compound; symmetry; case; theory; density of states within about 0.2 eV of the Fermi level [states/eV per atom]
orthorhombic strontium copper oxide SrCu2O3 (100) surface; Cmmm, #65; t_film = 9.8 Å; WC; 0.573